Computed values

C16H22O2 [P-1] / r2SCAN+rVV10 / calculated band gap: 4.38 eV
mercury chromium plutonium oxide HgCrPuO6 [P21/c] / HSE / calculated band gap: 2.59 eV
Y-Rh compound Y3Rh4 [R-3] / r²SCAN / calculated band gap: 0.00 eV
CsC3N3Se3 [C2/c] / HSE / calculated band gap: 2.34 eV
BaFeS2O8 [P-1] / r2SCAN+U / calculated band gap: 3.49 eV
antifluorite K2Se [Fm-3m] / GW (G0W0@r2SCAN) / calculated band gap: 4.09 eV
calcium gallium aluminum oxide Ca2GaAlO5 [Ima2] / r²SCAN / calculated band gap: 3.44 eV
CsTb(CO3)2 [C2/c] / HSE (remark: 4f levels left out) / calculated band gap: 6.16 eV